Computed values

crystal & method & energy relative to the initial configuration [eV] \\
\hline
Si: the Si(001) surface with 1 B, 2 P and 1 H added, structure db03c8 & PBEsol & -2.11 \\